Simulation summary

According to DFT-r2SCAN, V4SnC2Se (P-6m2) has a ΔHf of -0.55 eV/atom.
According to HISS, MgZnHg2S4 (I-42m) has an electron band mass of 0.18 mₑ.
According to BEEF-vdW, Cd2HfSnO6 (R3) has an electron band mass of 0.26 mₑ.
At the DFT-r2SCAN level, ordered Sr2Zn0.5Mg0.5 (P4/mmm, No. 123) shows a cell volume per atom of 40.3 A^3/atom.
According to DFT-PBEsol, NbZn2 (P6/mmm) has an average DOS within approximately ±0.2 eV of the Fermi level of 0.373 states/eV per atom, a ⟨vF⟩ of 3.772 10⁵ m/s, a G_VRH of 98.85 GPa, a Hill-averaged Young's modulus of 243.4 GPa, an elastic modulus C11 of 280.0 GPa and an elastic modulus C12 of 85.40 GPa.
According to MS1, PdPtGe (P63mc, No. 186) has a ΔHf of -0.54 eV/atom.
At the DFT-PBEsol level, MgAgZn2 (P4/mmm, No. 123) (remark: doubtful) shows a product of resistivity and electron mean free path in the ab plane of 7.738 10⁻¹⁶ Ω m².
At the DFT-r2SCAN level, CsRbAuSb (P21/m, No. 11) (cell parameters taken from CsRbAgSb) (remark: doubtful) shows a static dielectric constant κ of 11.7.